{"formula": "CuGaOSe", "sg": "P21/c", "xc": "r²SCAN", "computed band-gap energy [eV]": 0.59}